DFT results

According to r²SCAN, ZrOs$_2$ on 6H-SiC (0001) has an interface energy of 1.16 J/m².
According to r²SCAN, MnNi3 on c-BN(001) has an interface energy of 4.34 J/m².
According to r²SCAN, C$_{49}$-TiSi$_2$ on Si (001), with H segregated at the interface has an interface energy of 1.65 J/m².
According to r²SCAN, Ta$_2$B on O-terminated diamond (001) has an interface energy of -3.53 J/m².
At the r²SCAN level, NiSi on Si(001), with segregated B shows an interface energy of 1.37 J/m².
According to r²SCAN, Cr$_3$Si on Si (001), with W segregated at the interface has an interface energy of 1.65 J/m².
According to r²SCAN, Ir on AlP (110) has an interface energy of 0.00 J/m².
According to r²SCAN, PtGa$_2$ on ZnO (0001) has an interface energy of 0.97 J/m².